Computed values

a-Ga$_{10}$Si$_{10}$Te$_{58}$Se$_{22}$ (at.%)
functional: r²SCAN with HSE06's shift
remark: a learned potential made the glass
refractive index at 1550 nm: 3.633

a-(Ta$_{2}$O$_{5}$)$_{0.493}$(TiO$_{2}$)$_{0.507}$
functional: r2SCAN
remark: a learned potential made the glass
ε$_{s}$: 23.6

a-(Y$_{2}$O$_{3}$)$_{0.5}$(Nb$_{2}$O$_{5}$)$_{0.22}$(La$_{2}$O$_{3}$)$_{0.16}$(Al$_{2}$O$_{3}$)$_{0.12}$
functional: r²SCAN+rVV10
remark: a learned potential made the glass
density: 5.164 g/cc
modulus of elasticity: 94.3 GPa
average cation coordination number: 6.19
average bond length: 2.235 angstrom
E$_{form}$: -3.55 eV/atom

a-(ZrO$_{2}$)$_{0.78}$(Ta$_{2}$O$_{5}$)$_{0.22}$
functional: r2SCAN
remark: a learned potential made the glass
ε$_{s}$: 23.3

a-Si$_{0.73}$Mg$_{0.27}$O$_{0.342}$N$_{0.925}$
functional: r²SCAN+rVV10
remark: a learned potential made the glass
density: 2.949 g/cc
modulus of elasticity: 187 GPa
average cation coordination number: 4.18
average bond length: 1.835 angstrom
E$_{form}$: -1.59 eV/atom

a-(Al$_{2}$O$_{3}$)$_{0.408}$(SiO$_{2}$)$_{0.521}$(HfO$_{2}$)$_{0.07}$
functional: r²SCAN with HSE06's shift
remark: a learned potential made the glass
theoretical Tauc-plot optical bandgap: 6.03 eV
refractive index at 633 nm: 1.607

a-As$_{46}$Se$_{34}$S$_{20}$ (at.%)
functional: r2SCAN
remark: a learned potential made the glass
ε$_{s}$: 10.8

a-(In$_{2}$O$_{3}$)$_{0.242}$(ZnO)$_{0.447}$(SnO$_{2}$)$_{0.311}$
functional: r2SCAN
remark: a learned potential made the glass
ε$_{s}$: 16.2

a-(Ta$_{2}$O$_{5}$)$_{0.76}$(Nb$_{2}$O$_{5}$)$_{0.24}$
functional: r²SCAN+rVV10
remark: a learned potential made the glass
density: 6.640 g/cc
modulus of elasticity: 91.1 GPa
average cation coordination number: 5.62
average bond length: 1.954 angstrom
E$_{form}$: -2.98 eV/atom

a-(ZrO$_{2}$)$_{0.71}$(Ta$_{2}$O$_{5}$)$_{0.135}$(Al$_{2}$O$_{3}$)$_{0.11}$(Lu$_{2}$O$_{3}$)$_{0.045}$
functional: r²SCAN+rVV10
remark: a learned potential made the glass
density: 6.092 g/cc
modulus of elasticity: 126 GPa
average cation coordination number: 6.07
average bond length: 2.068 angstrom
E$_{form}$: -3.45 eV/atom

amorphous Zr89Ba11 oxide
functional: r2SCAN
remark: a learned potential made the glass
ε$_{s}$: 21.1

a-Hf$_{0.42}$Sc$_{0.28}$Al$_{0.22}$Zr$_{0.08}$O$_{1.23}$N$_{0.347}$
functional: r²SCAN with HSE06's shift
remark: a learned potential made the glass
theoretical Tauc-plot optical bandgap: 3.87 eV
refractive index at 633 nm: 2.203

a-(Al$_{2}$O$_{3}$)$_{0.342}$(SiO$_{2}$)$_{0.658}$
functional: r²SCAN+rVV10
remark: a learned potential made the glass
density: 2.629 g/cc
modulus of elasticity: 90.9 GPa
average cation coordination number: 4.19
average bond length: 1.716 angstrom
E$_{form}$: -3.04 eV/atom

amorphous Sb24Si16Se34.2Te25.8
functional: HSE06
remark: a learned potential made the glass
theoretical band gap excluding tail states: 1.96 eV

amorphous In78Ga22 oxide
functional: r²SCAN with HSE06's shift
remark: a learned potential made the glass
refractive index at 633 nm: 2.110

amorphous Ta55Si29Hf10Zr6 oxide
functional: r²SCAN with HSE06's shift
remark: a learned potential made the glass
theoretical Tauc-plot optical bandgap: 4.93 eV
refractive index at 633 nm: 1.902

amorphous Ge50In16S21Te13
functional: r²SCAN+rVV10
remark: a learned potential made the glass
density: 5.101 g/cc
modulus of elasticity: 51.4 GPa
mean coordination number (MCN): 3.51
average bond length: 2.572 angstrom
E$_{form}$: -0.0990 eV/atom

a-Ga$_{20}$Ge$_{34}$Te$_{30}$Se$_{16}$ (at.%)
functional: r2SCAN
remark: a learned potential made the glass
ε$_{s}$: 18.0

amorphous In66Sn23Zr11 oxide
functional: r²SCAN with HSE06's shift
remark: a learned potential made the glass
refractive index at 633 nm: 2.116

amorphous Hf49Zr31Al11Si9 oxide
functional: r2SCAN
remark: a learned potential made the glass
ε$_{s}$: 19.5

amorphous Si54Ge19B15Zn12 oxide
functional: r²SCAN+rVV10
remark: a learned potential made the glass
density: 2.792 g/cc
modulus of elasticity: 53.3 GPa
average cation coordination number: 3.85
average bond length: 1.658 angstrom
E$_{form}$: -2.50 eV/atom

amorphous C43B38Si19 at 2.527 g/cm³
functional: r²SCAN+rVV10
remark: a learned potential made the glass
modulus of elasticity: 288 GPa
average bond length: 1.742 angstrom
E$_{form}$: 0.168 eV/atom
pressure: -6.2 GPa

a-Ga$_{17}$Ge$_{28}$Se$_{55}$ (at.%)
functional: r²SCAN with HSE06's shift
remark: a learned potential made the glass; this method failed a lab check: Tauc gap, between like materials
theoretical Tauc-plot optical bandgap: 1.10 eV

amorphous Hf52Al39Zr9 oxynitride with 41% N
functional: r²SCAN with HSE06's shift
remark: a learned potential made the glass
theoretical Tauc-plot optical bandgap: 3.51 eV
refractive index at 633 nm: 2.225